DFT results

La2Ti2SiO9 (P2_1/c, No. 14) by HSE06 hybrid DFT => calculated minimum direct band gap 5.07 eV, calculated band gap with SOC 5.06 eV
Ag3BiTe4 (P-1), (1-10) surface by r2SCAN+rVV10 => surface formation energy 0.4 J/m2
tetragonal Na2ZnSnS4 by HSE06 hybrid DFT => calculated bandgap energy 3.1 eV; vs measured: band gap = 3.1 eV (tetragonal)
Ba6MgHf(BO3)6 (R-3, No. 148) by r2SCAN meta-GGA => ΔHf -3.1 eV per atom
L10 titanium monoaluminide(101) surface by RPA, on RPBE's structures => CO adsorption energy E_ads calculated within the random-phase approximation (RPA) -1.32 eV
Os2Si (Pnma, No. 62) by r2SCAN meta-GGA => ΔHf -0.1 eV per atom
Hf5TaGe4 (P4/m), (110) surface by r2SCAN meta-GGA => work function Φ 4.3 eV
zirconium triselenide (P2_1/m, No. 11) by an optimally tuned hybrid with spin-orbit coupling => calculated bandgap energy 1.2 eV; vs measured: optical gap = 1.2 eV (ZrSe3 type, optical absorption)